Calculated properties

TiNb4 (I4/m)
functional: PBEsol
volume per atom: 17.3 Å³ per atom